Computed values

According to r2SCAN+rVV10, monoclinic Ba2CuAgN (P21/m, No. 11) has a reflectance at 450 nm of 36 %, a reflectance at 550 nm of 42 %, a reflectance at 633 nm of 41 % and a reflectance at 650 nm of 41 %. At the DFT-r2SCAN level, CaLaCuSeS2 (Cmcm) shows a bulk elastic modulus of 48 GPa. According to DFT-HSE06, Ca5Si2As6 (Pbam) has a theoretical band gap E_g of 0.73 eV. At the DFT-r2SCAN level, LiSc2SbO6 (R3) shows an average Bader volume of Li of 3.4 Å³, an average Bader volume of Sc of 8.6 Å³, an average Bader volume of Sb of 9.0 Å³ and an average Bader volume of O of 14.3 Å³. At the r2SCAN+rVV10 level, triclinic C21H34O4SSi (P1, No. 1) shows an energy above the convex hull of 177 meV/atom, an atomization energy per atom of 4.51 eV/atom and a ρ of 1.30 g cm⁻³. According to DFT-r2SCAN, Nb3Ru4Zn (I4/mmm) has an imaginary part of the interband dielectric function at 0.5 eV of 73, an imaginary part of the interband dielectric function at 0.75 eV of 40, an imaginary part of the interband dielectric function at 1 eV of 31, an imaginary part of the interband dielectric function at 1.25 eV of 31, an imaginary part of the interband dielectric function at 1.5 eV of 33 and an imaginary part of the interband dielectric function at 2 eV of 38. At the DFT-r2SCAN level, tetragonal ScHfAl6 (P4/mmm, No. 123) shows a density of states at the Fermi level with spin-orbit coupling of 0.28 per eV per atom and a SOC-corrected cohesive energy of 4.40 eV/atom. According to DFT-HSE06, tetragonal In2ZrBr6 (P4/mnc, No. 128) has a theoretical band gap E_g of 2.91 eV. According to DFT-r2SCAN, A-site-ordered perovskite SrCu3Sn4O12 has an electron occupation of the 2p subshell per oxygen atom of 5.1 and a normalized first moment of the occupied O 2p projected density of states about the VBM of -3.12 eV. At the DFT-r2SCAN level, hexagonal Sc2Ir3Si (P63/mmc, No. 194) shows a L* (CIELAB colour) of 77, an a* of 5, a b* (CIELAB color) of -3 and a C* (CIELAB color) of 5. According to DFT-r2SCAN, Mg3AuSn (Pmma) has a reflectance at 450 nm of 76 %, a reflectance at 550 nm of 74 %, a reflectance at 633 nm of 72 % and a reflectance at 650 nm of 71 %. According to r2SCAN+rVV10, rhombohedral C8H12FeK2N12 (R-3, No. 148) has a bandgap pressure coefficient α_P of 50.0 meV/GPa, a theoretical change in band gap per unit volumetric strain of -1.01 eV, a theoretical hydrostatic deformation potential of the lowest direct gap (dE/d ln V) of -1.07 eV and a bulk modulus B of 20.2 GPa. At the DFT-r2SCAN level, orthorhombic RbAl3P6O20 (C2221, No. 20) shows a b-axis electron effective mass of 0.52 m₀, an a-axis electron effective mass of 0.52 m₀ and a c-axis electron effective mass of 0.53 m₀. At the DFT-r2SCAN level, orthorhombic La3Pt4Ga4 (Immm, No. 71) shows a N(E_F) of 0.47 per eV per atom. According to DFT-r2SCAN, tetragonal CaAu2Ga2 (I4/mmm, No. 139) has a real permittivity ε′ at 633 nm of -15 and an imaginary part of the dielectric function at 633 nm of 16. At the r2SCAN+rVV10 level, monoclinic CuIn5Te8 (C2, No. 5) shows a m_e* at 13° from c of 0.15 m₀, an effective electron mass at 13° to the a* axis of 0.16 m₀ and a b-axis electron effective mass of 0.18 m₀. According to DFT-r2SCAN, orthorhombic Zn2Ga3Sn (Cmcm, No. 63) has a density of states at the Fermi level with spin-orbit coupling of 0.34 per eV per atom. At the DFT-r2SCAN level, hexagonal ScCo6Sn6 (P6/mmm, No. 191) shows a N(E_F) of 0.58 per eV per atom. At the DFT-r2SCAN level, tetragonal SrPdPtGe2 (I-4m2, No. 119) shows an imaginary part of the interband dielectric function at 3 eV of 8.9 and an imaginary part of the interband dielectric function at 5 eV of 6.2. At the r2SCAN+U level, trigonal KCaMoF6 (P-31c, No. 163) shows a spacing between the uppermost valence band and the next one of like spin of 0.00 eV. According to r2SCAN shifted to the HSE06 gap, monoclinic K2H2P2O6·H2O (P21/c, No. 14) has an optical absorption edge at 1 μm⁻¹ (direct transitions only) of 7.09 eV, a theoretical optical absorption onset relative to E_g of 0.41 eV, an optical absorption edge at 10 μm⁻¹ (direct transitions only) of 7.40 eV, an optical absorption coefficient for vertical transitions at a wavelength of 589 nm of 0.00 per μm and an ideal solar cell efficiency for a 0.5 μm thick absorber with direct absorption only of 0.0 %. At the r2SCAN+rVV10 level, rhombohedral K4Ac3PuS8 (R-3m, No. 166) shows a formation energy from the elements of -2.13 eV/atom. According to r2SCAN+rVV10, BaAu2S2 (I41/amd) has a bulk elastic modulus of 42 GPa. According to DFT-r2SCAN, tetragonal Sc5Co4Ag (P4/mmm, No. 123) has a formation energy from the elements of -0.31 eV/atom. According to DFT-r2SCAN, tetragonal Sr2Pd3PtZn4 (P-4m2, No. 115) has a mean net atomic charge of Sr from Bader analysis of 1.43 e, a mean net atomic charge of Pd from Bader analysis of -0.84 e, a mean net atomic charge of Pt from Bader analysis of -1.03 e and a mean net atomic charge of Zn from Bader analysis of 0.18 e. At the r2SCAN+rVV10 level, monoclinic GeOSe (C2, No. 5) shows a CBM effective mass of 0.54 m₀. At the DFT-HSE06 level, monoclinic Pb3Bi2O8 (C2/m, No. 12) shows a theoretical smallest direct band-gap energy E_g,dir of 2.46 eV, a theoretical SOC-corrected band gap of 2.24 eV and a theoretical smallest same-k valence-to-conduction gap with SOC of 2.37 eV. At the DFT-r2SCAN level, orthorhombic LaAgZn (Imm2, No. 44) shows a principal EFG component V_zz at the Ag site of 11.6 ×10²¹ V/m², a (V_xx − V_yy)/V_zz at the Ag site of 0.13, a principal EFG component V_zz at the Zn site of 2.92 ×10²¹ V/m², a (V_xx − V_yy)/V_zz at the Zn site of 0.07, a magnitude of the Zn quadrupole coupling constant of 8.61 MHz and a highest ν_NQR(Zn) of 2.58 MHz. According to DFT-r2SCAN, monoclinic ZnAtO3(OH) (Cc, No. 9) has an electron occupation of the 3d subshell per zinc atom of 9.9, a normalized first moment of the occupied Zn 3d projected density of states about the VBM of -4.55 eV, an electron occupation of the 6p subshell per astatine atom of 2.0, a normalized first moment of the occupied At 6p projected density of states about the VBM of -4.95 eV, an electron occupation of the 2p subshell per oxygen atom of 5.0 and a normalized first moment of the occupied O 2p projected density of states about the VBM of -2.60 eV. At the DFT-r2SCAN level, orthorhombic CaPt5Si3 (Cmcm, No. 63) shows an average Bader volume of Ca of 14.5 Å³, an average Bader volume of Pt of 21.5 Å³ and an average Bader volume of Si of 10.7 Å³. At the DFT-r2SCAN level, K3AmO4 (P2/c) shows a formation energy from the elements of -2.12 eV/atom. According to DFT-r2SCAN, PdSbF6 (Fm-3m) has a N(E_F) of 0.14 per eV per atom.